Computed values

We ran r2SCAN+rVV10 on the (010) surface of Li2In5As3Te4 (Cmc21) and found that its semilocal electron affinity is 4.39 eV and its semilocal ionisation energy is 5.14 eV.
We ran the study of a defect in HSE06 (with r2SCAN+rVV10's lattice and size correction) on F_Te in orthorhombic CdBeTe2 (Pna2_1) and found that its defect's acceptor level by HSE06, above the valence-band top is 1.26 eV, its defect's deepest level by HSE06, from the nearer band edge is 1.26 eV and its F's donor level below the conduction-band bottom, by HSE06 is 1.46 eV.
When the (100) face of orthorhombic zirconium dialuminide (Cmmm) is calculated with r²SCAN, the surface energy is 1.47 J/m².
We ran r²SCAN on chalcopyrite beryllium silicon nitride (I-42d) and found that its energy of formation is -1.39 eV per atom.
When hexagonal KPb4(AsO4)3 (P6_3) is calculated with HSE, the calculated band gap is 4.56 eV.
When monoclinic zinc(II) oxalate (P2_1/c) is calculated with r²SCAN, the net moment is 0.00 μB per atom.
We ran r²SCAN on tetragonal dipotassium pentafluoroaluminate (P4/mmm) and found that its calculated band gap is 7.44 eV.
When monoclinic IrSiTe (C2/c) is calculated with DD-r2SCANH with spin-orbit coupling, the excess of the least direct gap over the band gap by DD-r2SCANH is 0.13 eV.
We ran r2SCAN+rVV10 on RhAsSe (P213) and found that its net moment is 0.00 μB per atom.
We ran r2SCAN+U ΔSCF, scaled to measurement on Li6Ca3MgP2N8 (P1) and found that its estimated energy of Ce³⁺'s lowest 4f-5d absorption is 1.73 eV.
We ran r²SCAN on BaAuH (P4/nmm) and found that its energy of formation is -0.63 eV per atom.
When Ag_i in orthorhombic I titania is calculated with the study of a defect (r2SCAN, against HSE06's band edges), the defect's formation energy in mid-gap, under the growth that favours it is 4.74 eV and the mid-gap cost of interstitial Ag from its element is 4.74 eV.
We ran r²SCAN on the (111) face of cubic MgAuGa (F-43m) and found that its surface energy is 0.83 J/m².
When YInO3 (P63cm) is calculated with r²SCAN, the net moment is 0.00 μB per atom.
When the (310) face of monoclinic Ti2Ir3Zn (C2/m) is calculated with RPBE, the adsorption energy of CO by RPBE is -1.74 eV.
When Ca2AgAsSe (P-6m2) is calculated with r²SCAN, the shear modulus is 30 GPa and the Young's modulus is 76 GPa.